Calculated properties

1. SnPb3O4 in I4mm, no. 107, 2D slab, layer count 1: r2SCAN+rVV10 cleavage energy 0.42 J/m²
2. rutile TiO2, neutral Ti monovacancy (V_Ti), 24-atom host supercell: GGA-PBE net spin moment of the cell 4 μB, largest spin moment on one atom 0.952 μB
3. TiNiSi2 in P4/mmm, no. 123, neutral Si-on-Ni antisite (Si_Ni), 32-atom supercell, elemental reference states: PET-OMat-S (machine-learned potential) formation energy 1.12 eV
4. GeBi2Te4, neutral Bi-on-Ge antisite (Bi_Ge) in a sheet, biaxial strain ε_∥ = +1%, cell size 28 atoms, pure-element references: GGA-PBEsol formation energy -0.01 eV
5. SnAsSe3 in R-3, no. 148, 2D slab, number of layers: 2: rev-vdW-DF2 cleavage energy 0.25 J/m²
6. WMoAl10 in P312, no. 149, Cd on the Al site (Cd_Al) (site 2 of 5), 1/30 substitution: SevenNet-0 (machine-learned potential) substitution energy 1.09 eV
7. Mg3STe2 in P-3m1, (11-20) surface, 8.0 Å film: GGA-PBEsol ionization energy 4.93 eV
8. InBr in Cmcm, sheet, 3 layers: LDA ionization energy 4.75 eV
9. Mg2AgAu in P4/mmm: r²SCAN (remark: doubtful: the cell and its end members may not have kept one structure) energy of mixing from MgAu and MgAg in the Pm-3m structure -6.167 meV/atom
10. Si3C2Ge in Imm2, no. 44, P on the C site (P_C), with 10% phosphorus: r²SCAN density of states within about 0.4 eV of the Fermi level 0.105 states/eV per atom
11. Hf4AgZnAl4Ga2 in P-1: GGA-PBE formation energy -0.38 eV per atom
12. Cu2TlSe2 in I4/mmm, (100) surface, 5.7 Å film: PET-MAD-S 1.6 (machine-learned potential) surface energy 0.42 J/m²
13. Ti2CoNiSi2 in P2_1/m, no. 11: r²SCAN volume 12.9 Å³ per atom
14. MoW2S3Te3, 2D slab: GGA-PBE (remark: doubtful: the cell and its end members may not have kept one structure) energy of mixing from MoSTe and WSTe as such sheets -2.873 meV/atom
15. TaNbW2O8 in Cmm2, no. 35, (010)-oriented surface, 7.0 Å thick film: GGA-PBEsol mean distance to the nearest neighbour 1.942 Å, distance between the film's outermost nuclei 6.918 Å, shortest distance between two atoms 1.852 Å
16. Sb2OS2 in C2/m, no. 12, 2D slab, layer count 1: rev-vdW-DF2 electron effective mass 0.67 electron masses